Calculations on RbKPb₂S₃ (Cm, #8) with PET-MAD-S 1.6+D3(BJ) (machine-learned potential) yield an enthalpy of formation of -1.00 eV/atom.

Calculations on Ti₂VRh₉ (P-3m1, #164) with HSE yield an enthalpy of formation of -0.71 eV/atom.

Calculations on AuNCO (P21/m) with r²SCAN+D3(BJ) yield a calculated min. direct gap of 2.809 eV.

With RS-DDH, we obtain for ordered Ba₀.₇₅Ca₀.₂₅S (Cmmm, #65) a calculated VBM–CBM gap of 3.60 eV.